DFT results

Crystal  Symmetry  Case  Method  Remark  Energy of formation [eV]
tetragonal ordered Sn0.25Si0.25Ge0.5  P-4m2, #115  neutral silicon vacancy (V_Si), 32 atoms per supercell, pure elements as reference  BLYP  doubtful: it includes the strain energy of another functional's geometry  1.32